Simulation summary

At the PBEsol level, InCrFBrCl [Pmmm, No. 47] ((1+1) SL) shows an atomic volume of 21 Å³ per atom.